Calculated properties

[r2SCAN+rVV10] Sn_5 on clean β-Si₃N₄(0001), lowest-lying isomer found, unreacted with the support (remark: this method missed its lab check; the surface is metastable, as it has a lower form): binding energy per atom against isolated adatoms (positive if bound) = 0.42 eV, energy to detach one atom as an isolated adatom = 0.53 eV, binding energy per atom against free atoms (positive if bound) = 4.43 eV, energy to split into adsorbed clusters of 3 and 2 atoms = 0.38 eV